formula, system, method, remark, result
the gas-phase silylation RuOF4 + SiH2Cl2 → RuO(SiHCl2)F3 + HF, -, transition-state theory with Eckart tunneling on ωB97M-V//ωB97X-D3(BJ), not checked against measurements, "log10 of the rate constant in cm³ molecule⁻¹ s⁻¹ (100 °C, high-pressure limit) -33.1; log10 of the rate constant in cm³ molecule⁻¹ s⁻¹ (200 °C, high-pressure limit) -29.3; log10 of the rate constant in cm³ molecule⁻¹ s⁻¹ (300 °C, high-pressure limit) -26.7; log10 of the rate constant in cm³ molecule⁻¹ s⁻¹ (400 °C, high-pressure limit) -24.8"
additional He atom in a-TaN, "in one cell, at the highest saddle of the easiest endless path, with nearby atoms N 1.92, Ta 1.93, N 1.94, Ta 2.02, Ta 2.05, N 2.13 Å away, without zero-point energy", PBEsol on rescaled r2SCAN geometries, not checked against measurements; the chain of hops may not join up in DFT; for H in metallic glasses such barriers are mostly above the measured ones; a learned potential made the glass, "activation energy of permeation (per atom, from He gas) 4.29 eV; activation energy of diffusion 3.74 eV"
a-In–Ga–Zn–O with cation ratio In:Ga:Zn = 10:1:1, "O atom (bonded to 3 In at 2.04 to 2.12 Å), defect-free, quenched sample 6", HSE06 on r2SCAN geometries, such values missed their lab check; a learned potential made the glass, quadrupole coupling C_Q of ¹⁷O 5.78 MHz
unpassivated β-Ga2O3 (010) surface, "etch step *OH + *OH → *O + H2O(g) (H2O forming from OH and a neighbouring OH; once the site has reacted with 2 HCl), 1.37 nm² cell", rev-vdW-DF2//r2SCAN+rVV10, "not checked against measurements; other bonds change too; the initial surface may have a lower form; the surface is metastable, as it has a lower form", "reaction energy (to the separated products, at the best site found) 2.05 eV"